DFT results

r²SCAN+rVV10 run on Pb (111)–S-terminated 211 MAX-type Ti2SC (0001) interface finished: interface separation energy = 1.08 J m⁻², work of adhesion W_ad (at most 2γ_metal) = 0.931 J m⁻², equilibrium wetting angle θ_eq = 0 degrees, interlayer distance at the interface = 2.63 Å